DFT results

When BiBa₂Sb₃O₈ (Cm, monoclinic) is calculated with HSE06+D3(BJ), the calculated smallest direct gap is 4.192 eV.